Computed values

aluminium antimonide [F-43m], +3% equibiaxial strain in (001) | PBE0@PBE | computed energy gap 1.96 eV [lab value: unstrained AlSb (sphalerite, F-43m): band gap = 1.6 eV (298 K)]